crystal  symmetry  method  result
Ti4VN4  I4/m, No. 87  DFT-r2SCAN  root-mean-square Fermi velocity 3.71 10⁵ m/s; plasma frequency along a 3.51 eV; plasma frequency along b 3.51 eV; plasma frequency along c 3.50 eV
NbSi  Cmcm, No. 63  DFT-r2SCAN  root-mean-square Fermi velocity 5.85 10⁵ m/s; plasma frequency along a 4.70 eV; plasma frequency along b 4.84 eV; plasma frequency along c 6.71 eV
WB4  P6_3/mmc, No. 194  DFT-r2SCAN  root-mean-square Fermi velocity 6.06 10⁵ m/s; plasma frequency along a 2.25 eV; plasma frequency along b 2.25 eV; plasma frequency along c 4.81 eV
L12 YAl3  -  DFT-r2SCAN  root-mean-square Fermi velocity 10.05 10⁵ m/s
NaHf3N4  Pm-3m, No. 221  DFT-r2SCAN  root-mean-square Fermi velocity 10.02 10⁵ m/s; plasma frequency along a 5.20 eV; plasma frequency along b 5.20 eV; plasma frequency along c 5.20 eV
CaGe2  P-3m1, No. 164  DFT-r2SCAN  root-mean-square Fermi velocity 4.75 10⁵ m/s; plasma frequency along a 1.94 eV; plasma frequency along b 1.94 eV; plasma frequency along c 1.33 eV
Ti4GaC3 MAX phase  -  DFT-r2SCAN  root-mean-square Fermi velocity 4.58 10⁵ m/s; plasma frequency along a 3.66 eV; plasma frequency along b 3.66 eV; plasma frequency along c 1.64 eV
Ti2CN  R-3m, No. 166  DFT-r2SCAN  root-mean-square Fermi velocity 6.57 10⁵ m/s; plasma frequency along a 6.25 eV; plasma frequency along b 6.25 eV; plasma frequency along c 6.10 eV
SrAl2Ge2  P-3m1  DFT-r2SCAN  root-mean-square Fermi velocity 3.36 10⁵ m/s; plasma frequency along a 0.93 eV; plasma frequency along b 0.93 eV; plasma frequency along c 0.48 eV
Y2ZnTe  Cmcm, No. 63  DFT-r2SCAN  root-mean-square Fermi velocity 3.55 10⁵ m/s; plasma frequency along a 3.29 eV; plasma frequency along b 1.70 eV; plasma frequency along c 3.08 eV
In3Te2  R-3m  DFT-r2SCAN  root-mean-square Fermi velocity 6.91 10⁵ m/s; plasma frequency along a 3.65 eV; plasma frequency along b 3.65 eV; plasma frequency along c 3.38 eV
CuAsTe  Pnma, No. 62  DFT-r2SCAN  root-mean-square Fermi velocity 4.04 10⁵ m/s; plasma frequency along a 1.71 eV; plasma frequency along b 1.85 eV; plasma frequency along c 1.75 eV